a-HfO2 with 6.7 F/nm², tricarbonyl(trimethylenemethane)ruthenium adsorbed on a full inhibitor layer of butanethiol (bound by BuSH + F* → C4H9S* + HF; 4.2 per nm²), 1.19 nm² cell; transition-state theory on rev-vdW-DF2//r2SCAN+rVV10 (remark: not checked against measurements; one patch of a glass that a learned potential made; the slab has a lower form; with estimated vibrations); Arrhenius Ea for molecular desorption at 250 °C 0.49 eV; log10 k_des (k_des in s⁻¹) for desorption of the intact molecule at 150 °C 11.7; log10 k_des (k_des in s⁻¹) for desorption of the intact molecule at 250 °C 12.8